Calculated properties

formula	symmetry	case	theory	remark	formation energy E$_{f}$ [eV]
In$_{4}$Ga$_{3}$As$_{7}$	P1, #1	neutral antisite As on the Ga sublattice (site 2 of 3), 28-atom cell, μ$_{i}$ = μ$_{i}$(pure element)	HSE	-	2.33
SnSi3	P3m1	neutral Sn vacancy (site 1 of 3), 36-atom cell, Si-rich	HSE	doubtful: it includes the strain energy of another functional's geometry	3.62
In$_{4}$Ga$_{2}$P$_{3}$As$_{3}$	Pm, #6	neutral In monovacancy (site 3 of 4), 24-atom cell, μ$_{i}$ = μ$_{i}$(pure element)	r²SCAN+rVV10	doubtful: it includes the strain energy of another functional's geometry	3.45
InGa$_{3}$AsSb$_{3}$	R3m, #160	neutral antisite Ga on the In sublattice, 32-atom cell, μ$_{i}$ = μ$_{i}$(pure element)	optB88-vdW	doubtful: it includes the strain energy of another functional's geometry	-0.48